compound & space group & method & result \\
\hline
URhIn & P-62m & r2SCAN & U-6d N(E_F) per eV per U atom 0.48; U-5f N(E_F) per eV per U atom 1.69; Rh-4d N(E_F) per eV per Rh atom 0.27; In-5s N(E_F) per eV per In atom 0.027; In-5p N(E_F) per eV per In atom 0.39 \\
ZrNbRh6 & P63/mmc & r2SCAN & Zr-4d N(E_F) per eV per Zr atom 0.38; Nb-4d N(E_F) per eV per Nb atom 0.41; Rh-4d N(E_F) per eV per Rh atom 0.69 \\
orthorhombic Ag1 Bi1 Sr1 & Pnma & r²SCAN+rVV10 & Sr-4d N(E_F) per eV per Sr atom 0.008; Ag-4d N(E_F) per eV per Ag atom 0.002; Bi-6s N(E_F) per eV per Bi atom 0.001; Bi-6p N(E_F) per eV per Bi atom 0.011 \\
Hf3Ir2Zn & P4/mmm & r2SCAN & Hf-5d N(E_F) per eV per Hf atom 0.57; Ir-5d N(E_F) per eV per Ir atom 0.54; Zn-3d N(E_F) per eV per Zn atom 0.012 \\
YNiZnGe2 & I-4m2 & r2SCAN & Y-4d N(E_F) per eV per Y atom 0.35; Ni-3d N(E_F) per eV per Ni atom 0.31; Zn-3d N(E_F) per eV per Zn atom 0.009; Ge-4s N(E_F) per eV per Ge atom 0.014; Ge-4p N(E_F) per eV per Ge atom 0.16 \\
rhombohedral P1 S2 Ti2 & R-3m & r²SCAN+rVV10 & Ti-3d N(E_F) per eV per Ti atom 0.90; P-3p N(E_F) per eV per P atom 0.10; S-3p N(E_F) per eV per S atom 0.20 \\
EuCdP2O7 & P-1 & r2SCAN & Eu-5d N(E_F) per eV per Eu atom 0.006; Eu-4f N(E_F) per eV per Eu atom 2.04; Cd-4d N(E_F) per eV per Cd atom 0.00; P-3p N(E_F) per eV per P atom 0.001; O-2p N(E_F) per eV per O atom 0.002 \\
NbIrB3 & Cmcm & r2SCAN & Nb-4d N(E_F) per eV per Nb atom 0.60; Ir-5d N(E_F) per eV per Ir atom 0.35; B-2p N(E_F) per eV per B atom 0.078 \\
hexagonal Ir1 P2 Ti6 & P-62m & r2SCAN & Ti-3d N(E_F) per eV per Ti atom 0.95; Ir-5d N(E_F) per eV per Ir atom 0.27; P-3p N(E_F) per eV per P atom 0.055 \\
cubic Co4 Cu1 Hf1 & F-43m & r2SCAN & Hf-5d N(E_F) per eV per Hf atom 0.56; Co-3d N(E_F) per eV per Co atom 1.19; Cu-3d N(E_F) per eV per Cu atom 0.14 \\
tetragonal Rh4 Sb1 Sn3 Sr2 & P-4m2 & r2SCAN & Sr-4d N(E_F) per eV per Sr atom 0.41; Rh-4d N(E_F) per eV per Rh atom 0.50; Sn-5s N(E_F) per eV per Sn atom 0.052; Sn-5p N(E_F) per eV per Sn atom 0.41; Sb-5s N(E_F) per eV per Sb atom 0.027; Sb-5p N(E_F) per eV per Sb atom 0.49 \\
monoclinic Cu2 Ni5 Pt2 & C2/m & r2SCAN & Ni-3d N(E_F) per eV per Ni atom 1.16; Pt-5d N(E_F) per eV per Pt atom 0.65; Cu-3d N(E_F) per eV per Cu atom 0.25 \\
tetragonal Ga1 In1 Mg2 & P4/mmm & r2SCAN & In-5s N(E_F) per eV per In atom 0.091; In-5p N(E_F) per eV per In atom 0.42; Ga-4s N(E_F) per eV per Ga atom 0.091; Ga-4p N(E_F) per eV per Ga atom 0.46 \\
monoclinic Au1 Ca4 Pd1 & C2/c & r2SCAN & Ca-3d N(E_F) per eV per Ca atom 0.43; Pd-4d N(E_F) per eV per Pd atom 0.088; Au-5d N(E_F) per eV per Au atom 0.032 \\
orthorhombic Pd2 Pr1 Si1 & Pnma & r2SCAN & Pr-5d N(E_F) per eV per Pr atom 0.58; Pd-4d N(E_F) per eV per Pd atom 0.19; Si-3p N(E_F) per eV per Si atom 0.42 \\
monoclinic Fe2 S3 Sb1 & Pm & r2SCAN & Fe-3d N(E_F) per eV per Fe atom 0.35; Sb-5s N(E_F) per eV per Sb atom 0.009; Sb-5p N(E_F) per eV per Sb atom 0.082; S-3p N(E_F) per eV per S atom 0.16 \\
orthorhombic Bi3 Ca3 Pt2 & Cmcm & r²SCAN+rVV10 & Ca-3d N(E_F) per eV per Ca atom 0.18; Pt-5d N(E_F) per eV per Pt atom 0.26; Bi-6s N(E_F) per eV per Bi atom 0.028; Bi-6p N(E_F) per eV per Bi atom 0.36 \\
tetragonal Au1 Sc1 Zr2 & P4mm & r2SCAN & Sc-3d N(E_F) per eV per Sc atom 0.78; Zr-4d N(E_F) per eV per Zr atom 0.68; Au-5d N(E_F) per eV per Au atom 0.064 \\
trigonal Fe1 Ir1 Mg1 O6 & P-31c & r²SCAN+U & Fe-3d N(E_F) per eV per Fe atom 0.065; Ir-5d N(E_F) per eV per Ir atom 0.77; O-2p N(E_F) per eV per O atom 0.27 \\
Ta2MoZn & P4/mmm & r2SCAN & Ta-5d N(E_F) per eV per Ta atom 0.35; Mo-4d N(E_F) per eV per Mo atom 0.20; Zn-3d N(E_F) per eV per Zn atom 0.009 \\
orthorhombic Au1 Cu1 Mg1 Rh1 & Pmmm & r2SCAN & Rh-4d N(E_F) per eV per Rh atom 1.28; Cu-3d N(E_F) per eV per Cu atom 0.24; Au-5d N(E_F) per eV per Au atom 0.12 \\
monoclinic Pt1 Rh6 V2 & C2/m & r2SCAN & V-3d N(E_F) per eV per V atom 1.22; Rh-4d N(E_F) per eV per Rh atom 0.94; Pt-5d N(E_F) per eV per Pt atom 0.90 \\
monoclinic La2 Mg3 Sn2 & C2/m & r2SCAN & La-5d N(E_F) per eV per La atom 1.26; La-4f N(E_F) per eV per La atom 0.10; Sn-5s N(E_F) per eV per Sn atom 0.027; Sn-5p N(E_F) per eV per Sn atom 0.38 \\
Ba3Au8Ga3 & C2/m & r2SCAN & Ba-5d N(E_F) per eV per Ba atom 0.61; Au-5d N(E_F) per eV per Au atom 0.090; Ga-4s N(E_F) per eV per Ga atom 0.10; Ga-4p N(E_F) per eV per Ga atom 0.80 \\